Task: estimate the GW (G₀W₀@r2SCAN) result for SSeSi [Ima2].
Answer: calculated direct band gap 4.37 eV, quasi-particle pole strength at the valence band top 0.78, quasi-particle pole strength at the conduction band bottom 0.81, calculated band gap with SOC 4.17 eV and calculated direct band gap with SOC 4.37 eV